a free-standing (001) film of 6 cation layers cut from monoclinic (P21/c) ZrO2, in-plane lattice relaxed, with areas as cut, bare | r²SCAN+rVV10 (remark: not checked against measurements; the film left that phase as it relaxed, and what it became depends on the search) | ECN of cation layer 1 from each surface, averaged over the two sides: 5.0 | ECN of cation layer 2 from each surface, averaged over the two sides: 6.2 | ECN of cation layer 3 from each surface, averaged over the two sides: 6.5